r2SCAN meta-GGA predicts that a Ga atom (bonded to 4 O; 3.22 Å from the defect) at an O vacancy (charge 0; the missing O was bonded to 2 In and 1 Zn; nearest metals In at 1.6 Å, In at 1.7 Å, Zn at 2.2 Å, Ga at 3.2 Å and Zn at 3.3 Å) in InGaZnO$_{4}$ in a low-density amorphous state at 5.24 g/cm³ (remark: not checked against measurements; a learned potential made the glass; with the core hole its sign may differ) has an initial-state Ga 1s binding-energy shift (relative to its element's mean in the defect-free film) of 0.12 eV and an initial-state Ga 1s binding-energy shift (relative to the same atom without the defect) of 0.21 eV.

r2SCAN meta-GGA gives a Ga atom (bonded to 5 O; 3.64 Å from the defect) at an O vacancy (charge 0; the missing O was bonded to 1 In, 1 Ga and 2 Zn; nearest metals Zn at 1.6 Å, Ga at 1.8 Å, Zn at 1.8 Å, In at 2.9 Å and Zn at 3.4 Å) in amorphous In-Ga-Zn oxide (In:Ga:Zn = 2:1:2) (remark: not checked against measurements; a learned potential made the glass; with the core hole its sign may differ) an initial-state Ga 1s binding-energy shift (relative to its element's mean in the defect-free film) of 0.29 eV and an initial-state Ga 1s binding-energy shift (relative to the same atom without the defect) of 0.04 eV.

r2SCAN meta-GGA gives a Ga atom (bonded to 4 O; 4.00 Å from the defect) at an O vacancy holding two H (charge 0; as two H on metals; the missing O was bonded to 2 In and 1 Ga; nearest metals Ga at 1.9 Å, In at 2.1 Å, In at 2.2 Å, Ga at 3.6 Å and In at 3.7 Å) in indium gallium oxide (amorphous, 1 In per 1 Ga) (remark: not checked against measurements; a learned potential made the glass; with the core hole its sign may differ) an initial-state Ga 1s binding-energy shift (relative to its element's mean in the defect-free film) of -0.08 eV and an initial-state Ga 1s binding-energy shift (relative to the same atom without the defect) of 0.14 eV.

r2SCAN meta-GGA gives a Ga atom (bonded to 4 O; 3.40 Å from the defect) at interstitial H (charge +1; as a hydroxyl; nearest metals Ga at 2.4 Å, Zn at 2.5 Å, Zn at 2.5 Å, Ga at 2.7 Å and Ga at 2.8 Å) in gallium zinc oxide (amorphous, 2 Ga per 1 Zn) (remark: not checked against measurements; a learned potential made the glass; without the cell's charged background, about 0.2 eV higher per unit of positive charge; with the core hole its sign may differ) an initial-state Ga 1s binding-energy shift (relative to its element's mean in the defect-free film) of 0.06 eV and an initial-state Ga 1s binding-energy shift (relative to the same atom without the defect) of 0.03 eV.

r2SCAN meta-GGA predicts that a Ga atom (bonded to 4 O; 2.54 Å from the defect) at interstitial H (charge +1; as a hydroxyl; nearest metals Zn at 2.2 Å, Ga at 2.5 Å, In at 2.6 Å, In at 2.9 Å and In at 2.9 Å) in amorphous In-Ga-Zn oxide (In:Ga:Zn = 3:1:2) (remark: not checked against measurements; a learned potential made the glass; without the cell's charged background, about 0.2 eV higher per unit of positive charge; with the core hole its sign may differ) has an initial-state Ga 1s binding-energy shift (relative to its element's mean in the defect-free film) of 0.10 eV and an initial-state Ga 1s binding-energy shift (relative to the same atom without the defect) of 0.08 eV.

r2SCAN meta-GGA predicts that a Ga atom (bonded to 5 O; 3.55 Å from the defect) at interstitial H (charge +1; as a hydroxyl; nearest metals Zn at 2.5 Å, In at 2.5 Å, Zn at 2.8 Å, In at 2.8 Å and Zn at 2.8 Å) in amorphous In-Ga-Zn-O (In:Ga:Zn = 1:3:6) (remark: not checked against measurements; a learned potential made the glass; without the cell's charged background, about 0.2 eV higher per unit of positive charge; with the core hole its sign may differ) has an initial-state Ga 1s binding-energy shift (relative to its element's mean in the defect-free film) of -0.47 eV and an initial-state Ga 1s binding-energy shift (relative to the same atom without the defect) of -0.05 eV.

r2SCAN meta-GGA predicts that a Ga atom (neighbours O at 1.90, 1.91, 1.95 and 1.97 Å; H at 1.67 Å; nearest metal Zn at 2.88 Å; 1.67 Å from the defect) at interstitial H (charge -1; as H on metal; nearest metals Ga at 1.7 Å, Zn at 1.7 Å, In at 3.0 Å, Ga at 3.0 Å and In at 3.2 Å) in amorphous In-Ga-Zn-O (In:Ga:Zn = 2:2:1) (remark: not checked against measurements; a learned potential made the glass; usually not the lowest form at this charge; includes a lasting rearrangement of the glass; without the cell's charged background, about 0.2 eV higher per unit of positive charge; with the core hole its sign may differ) has an initial-state Ga 1s binding-energy shift (relative to its element's mean in the defect-free film) of 0.05 eV and an initial-state Ga 1s binding-energy shift (relative to the same atom without the defect) of 0.03 eV.

r2SCAN meta-GGA predicts that a Ga atom (bonded to 4 O; 3.81 Å from the defect) at an O vacancy (charge +2; the missing O was bonded to 3 Ga; nearest metals Ga at 1.9 Å, Ga at 2.0 Å, Ga at 2.1 Å, Ga at 2.7 Å and Ga at 2.9 Å) in Ga$_{2}$O$_{3}$ (amorphous) (remark: not checked against measurements; a learned potential made the glass; without the cell's charged background, about 0.2 eV higher per unit of positive charge; with the core hole its sign may differ) has an initial-state Ga 1s binding-energy shift (relative to its element's mean in the defect-free film) of 0.08 eV and an initial-state Ga 1s binding-energy shift (relative to the same atom without the defect) of 0.03 eV.

r2SCAN meta-GGA predicts that a Ga atom (bonded to 4 O; 3.41 Å from the defect) at an O vacancy holding two H (charge 0; as two H on metals; the missing O was bonded to 1 In, 1 Ga and 2 Zn; nearest metals In at 1.9 Å, Ga at 2.0 Å, Zn at 2.1 Å, Zn at 2.2 Å and Zn at 3.6 Å) in amorphous In-Ga-Zn-O (In:Ga:Zn = 2:1:1) (remark: not checked against measurements; a learned potential made the glass; with the core hole its sign may differ) has an initial-state Ga 1s binding-energy shift (relative to its element's mean in the defect-free film) of 0.23 eV and an initial-state Ga 1s binding-energy shift (relative to the same atom without the defect) of -0.01 eV.

r2SCAN meta-GGA gives a Ga atom (bonded to 5 O; 2.50 Å from the defect) at interstitial H (charge -1; as a hydroxyl; nearest metals Ga at 2.5 Å, Ga at 2.6 Å, Ga at 2.6 Å, Ga at 2.7 Å and Ga at 2.8 Å) in amorphous Ga-Zn oxide (Ga:Zn = 5:1) (remark: not checked against measurements; a learned potential made the glass; metals trap two of the electrons, and in HSE06 such forms are almost never as stable as charge +1; without the cell's charged background, about 0.2 eV higher per unit of positive charge; with the core hole its sign may differ) an initial-state Ga 1s binding-energy shift (relative to its element's mean in the defect-free film) of -0.02 eV and an initial-state Ga 1s binding-energy shift (relative to the same atom without the defect) of 0.01 eV.

r2SCAN meta-GGA predicts that a Ga atom (bonded to 4 O; 3.47 Å from the defect) at interstitial H (charge -1; as H on metal; nearest metals Ga at 1.7 Å, In at 2.1 Å, In at 2.4 Å, Zn at 2.8 Å and In at 3.0 Å) in amorphous In-Ga-Zn-O (In:Ga:Zn = 1:2:1) (remark: not checked against measurements; a learned potential made the glass; usually not the lowest form at this charge; includes a lasting rearrangement of the glass; without the cell's charged background, about 0.2 eV higher per unit of positive charge; with the core hole its sign may differ) has an initial-state Ga 1s binding-energy shift (relative to its element's mean in the defect-free film) of -0.15 eV and an initial-state Ga 1s binding-energy shift (relative to the same atom without the defect) of -0.17 eV.